Calculated properties

Calculations on Mn substituting for Al at the Σ3 (111)[1-10] symmetric tilt grain boundary in CsCl-type NiAl (1.76 solute atoms per nm²) with LDA + Landauer transport (remark: the same calculation in r2SCAN missed its lab check on pure metals' clean boundaries; what a magnetic solute adds depends strongly on the functional; may not be converged) yield a specific resistance added to the clean boundary's of 0.154 fΩ m², a specific resistance of 0.832 fΩ m², a mean electron reflection probability of 47.4 % and a Landauer conductance per area of 0.5702 ×10¹⁵ S/m².
Calculations on Cl at the Σ7(321)[1̄11] symmetric tilt GB in bcc Mo (interstitial solute, areal density 2.69 nm⁻²) with PBEsol + Landauer transport (remark: the same calculation in r2SCAN missed its lab check on pure metals' clean boundaries; may not be converged) yield a specific resistance added to the clean boundary's of 0.328 fΩ m², a specific resistance of 1.07 fΩ m², a mean electron reflection probability of 56.8 % and a Landauer conductance per area of 0.5323 ×10¹⁵ S/m².
Calculations on the C impurity in a Σ5(001) twist boundary of FCC Rh (interstitial solute, areal density 1.38 nm⁻²) with PBEsol + Landauer transport (remark: the same calculation in r2SCAN missed its lab check on pure metals' clean boundaries; may not be converged) yield a specific resistance added to the clean boundary's of 0.024 fΩ m², a specific resistance of 0.445 fΩ m², a mean electron reflection probability of 51.3 % and a Landauer conductance per area of 1.153 ×10¹⁵ S/m².
With LAK + Landauer transport, we obtain for Si substitutionals on Ti sites at the (011) TB in C54 TiSi₂ (areal solute density 3.53 atoms/nm², lattice parameters ordered a < b < c) (remark: the same calculation in r2SCAN missed its lab check on pure metals' clean boundaries; may not be converged) a specific resistance added to the clean boundary's of 0.805 fΩ m², a specific resistance of 1.62 fΩ m², a mean electron reflection probability of 49.9 % and a Landauer conductance per area of 0.3082 ×10¹⁵ S/m².
Calculations on Cu at the (10-12)[1-210] symmetric tilt grain boundary in hcp Ru (substituting for Ru, 2.92 solute atoms per nm²) with PBEsol + Landauer transport (remark: the same calculation in r2SCAN missed its lab check on pure metals' clean boundaries; may not be converged) yield a specific resistance added to the clean boundary's of -0.003 fΩ m², a specific resistance of 0.541 fΩ m², a mean electron reflection probability of 48.3 % and a Landauer conductance per area of 0.8938 ×10¹⁵ S/m².
With PBEsol + Landauer transport, we obtain for interstitial C at the Σ75 (3 4̄ 0)/(2 1̄1 10) 52.2° asymmetric grain boundary in CsCl-type RuAl (rank 89 among 125 sites, lowest MLIP energy first, solute density 0.75 nm⁻²) (remark: the same calculation in r2SCAN missed its lab check on pure metals' clean boundaries) a specific resistance added to the clean boundary's of 0.116 fΩ m², a specific resistance of 1.40 fΩ m², a mean electron reflection probability (incident from the (3 -4 0) grain) of 65.5 %, a mean electron reflection probability (incident from the (2 -11 10) grain) of 65.6 % and a Landauer conductance per area of 0.4698 ×10¹⁵ S/m².
Calculations on the asymmetric 61.9° (1 5̄ 5)/(7̄ 1̄ 1) Σ17 CSL boundary in CoSi₂ (CaF2 structure) decorated with O interstitials (rank 2 among 77 sites, lowest MLIP energy first, solute density 0.99 nm⁻²) with r2SCAN + Landauer transport (remark: this method missed its lab check on pure metals' clean boundaries; may depend on the cell's size; may not be converged) yield a specific resistance added to the clean boundary's of 0.22 fΩ m², a specific resistance of 3.19 fΩ m², a mean electron reflection probability (incident from the (1 -5 5) grain) of 71.9 %, a mean electron reflection probability (incident from the (-7 -1 1) grain) of 71.6 % and a Landauer conductance per area of 0.2251 ×10¹⁵ S/m².
Calculations on Co at the Σ11 (113)[11̄0] symmetric tilt grain boundary in fcc Ir (substitutional (Ir replaced), solute loading 8.16 atoms per nm²) with r2SCAN + Landauer transport (remark: this method missed its lab check on pure metals' clean boundaries; what a magnetic solute adds depends strongly on the functional; may not be converged) yield a specific resistance added to the clean boundary's of 0.213 fΩ m², a specific resistance of 0.497 fΩ m², a mean electron reflection probability of 50.3 % and a Landauer conductance per area of 1.012 ×10¹⁵ S/m².
With PBEsol + Landauer transport, we obtain for θ-CuAl₂ symmetric tilt grain boundary (101)[010] with substitutional Ti on Cu sites (solute coverage 1.08 atoms/nm²) (remark: the same calculation in r2SCAN missed its lab check on pure metals' clean boundaries; a lower structure of the clean boundary exists; may not be converged) a specific resistance added to the clean boundary's of 0.166 fΩ m², a specific resistance of 0.803 fΩ m², a mean electron reflection probability of 44.8 % and a Landauer conductance per area of 0.5581 ×10¹⁵ S/m².
Calculations on Cl solute at the fcc Cu Σ3 (111)[11̄0] STGB (coherent twin) (substitutional (Cu replaced), solute loading 3.01 atoms per nm²) with PBEsol + Landauer transport (remark: the same calculation in r2SCAN missed its lab check on pure metals' clean boundaries; the solute hardly binds there; the solute's site lies off the boundary plane; may not be converged) yield a specific resistance added to the clean boundary's of 0.456 fΩ m², a specific resistance of 0.483 fΩ m², a mean electron reflection probability of 35.0 % and a Landauer conductance per area of 0.7242 ×10¹⁵ S/m².
With LAK + Landauer transport, we obtain for Ni substituting for Si at the asymmetric 104° grain boundary (2 -3 5)/(-1 0 -1) in MnP-type NiSi (most stable configuration found, antisite areal density 3.16 nm⁻²) (remark: the same calculation in r2SCAN missed its lab check on pure metals' clean boundaries; includes any change in the boundary's own structure; a lower structure may exist; may not be converged) a specific resistance added to the clean boundary's of -0.157 fΩ m².
Calculations on C at the Σ3 (111)[1-10] symmetric tilt grain boundary in bcc W (interstitial, 1.44 solute atoms per nm²) with LAK + Landauer transport (remark: the same calculation in r2SCAN missed its lab check on pure metals' clean boundaries; may not be converged) yield a specific resistance added to the clean boundary's of -0.11 fΩ m², a specific resistance of 1.56 fΩ m², a mean electron reflection probability of 53.5 % and a Landauer conductance per area of 0.3425 ×10¹⁵ S/m².